We ran r2SCAN on HSE06 geometries on the B–F complex (B_{Ge}–F_{i}) in zincblende Si0.5Ge0.5 (an ordered alloy, charge -1, spin 1/2, about Cs symmetry, nucleus: Si with 4 Ge at 2.35 to 2.40 Å, 2.35 Å from the atom with the most spin) (remark: this charge is never the stable one; probably depends on the cell's size; the isotropic part lacks core polarization) and found that its isotropic ²⁹Si hyperfine parameter A_iso is -56.8 MHz and its anisotropic ²⁹Si hyperfine constant b (A∥ = a + 2b) is -1.42 MHz.
We ran DFT (r2SCAN) on an In atom (bonded to 5 O; 2.82 Å from the defect) at an O vacancy (charge 0; the missing O was bonded to 3 In and 1 Ga; nearest metals Ga at 1.5 Å, In at 2.2 Å, In at 2.2 Å, In at 2.8 Å and In at 3.6 Å) in amorphous In-Ga-Zn-O (In:Ga:Zn = 10:1:1) (remark: not checked against measurements; a learned potential made the glass; the structure isn't a minimum in HSE06; includes a lasting rearrangement of the glass; with the core hole its sign may differ) and found that its initial-state In 1s core-level binding energy shift relative to the In average in the defect-free film is 0.53 eV and its In 1s binding energy shift without final-state effects, relative to the same atom in the absence of the defect is -0.29 eV.
When the aqueous cleavage of the Si-N bond of Si(CH3)(OH)2-NHSiH3 (a cluster model of SiCN) by F⁻ with NH4⁺ (3 further explicit waters, etchant at 1 mol/L, its parts already together, associative path) is calculated with ωB97M-V/C-PCM//B3LYP-D4 (remark: this method missed its lab check), the relative Gibbs energy of the pre-reactive complex (25 °C, separated reactants as zero) is 19.0 kJ mol⁻¹, the ΔG_TS1 relative to the sum of the isolated reactants (Si–F bond making, T = 25 °C) is 53.9 kJ mol⁻¹, the ΔG(INT1, adduct) at 25 °C relative to separated reactants is 37.3 kJ mol⁻¹, the Gibbs energy ΔG of transition state 2 (transfer of hydrogen) relative to the infinitely separated reactants at 25 °C is 63.4 kJ mol⁻¹, the ΔG of the second intermediate vs. separated reactants (adduct, 25 °C) is 31.5 kJ mol⁻¹ and the relative Gibbs energy of TS3 (Si-N scission, 25 °C, separated reactants = 0) is 30.9 kJ mol⁻¹.
When the reaction RuF(a) → Ru(a) + F(a) on RuAl(110) with a mixed Al/Ru termination is calculated with optB88-vdW//rev-vdW-DF2 (remark: the same calculation in rev-vdW-DF2 missed its lab check; the saddle has no imaginary mode on a rigid slab), the activation energy (E_a) relative to the adsorbed reactant state is 0.34 eV.
We ran DFT (r2SCAN) on the Y–O complex (Y_{La}–O_{i}) in A-type La2O3 (charge -2, on the O site with 4 La at 2.37 to 2.45 Å, atom: Y with 5 O at 2.21 to 2.33 Å, part of the defect) and found that its ground-state Bader charge of Y is 2.17 e.
We ran transition-state theory with Eckart tunneling on ωB97M-V//ωB97X-D3(BJ) on NbBr5 + Al(N(CH3)2)3 → Nb(N(CH3)2)Br4 + Al(N(CH3)2)2Br (ligand exchange, gas phase) (remark: not checked against measurements; in ωB97M-V at 300 °C it's limited by collisions, so only an upper bound; overstated, as the saddle lies below the reactants) and found that its log10 of the bimolecular rate constant in cm³/(molecule·s) at 100 °C (high-pressure limit) is -9.7, its log10 of the bimolecular rate constant in cm³/(molecule·s) at 200 °C (high-pressure limit) is -9.6, its log10 of the bimolecular rate constant in cm³/(molecule·s) at 300 °C (high-pressure limit) is -9.6 and its log10 of the bimolecular rate constant in cm³/(molecule·s) at 400 °C (high-pressure limit) is -9.7.
We ran r2SCAN+rVV10 on InMe3 adsorbed on bare ZrN(100) (coverage 0.73 per nm², reacted: split into InC2H6 (on N and Zr) and CH3 (on Zr), 1 In-C bond opened) (remark: this method missed its lab check; other products may be lower) and found that its reactive adsorption energy E_ads vs. gas-phase adsorbate (more negative = stronger binding) is -2.29 eV.
When the Ga–vacancy complex (Ga_{Mg}–V_{Mg}) in rocksalt MgO (charge +2, spin 3/2, about C2v symmetry, nucleus: Ga with 6 O at 1.97 to 2.10 Å, part of the defect, 3.58 Å from the atom with the most spin) is calculated with PBEsol on HSE06 geometries (remark: the isotropic part lacks core polarization), the gallium-69 contact hyperfine constant is -4.39 MHz and the ⁶⁹Ga anisotropic hyperfine parameter b (A∥ = a + 2b) is 0.17 MHz.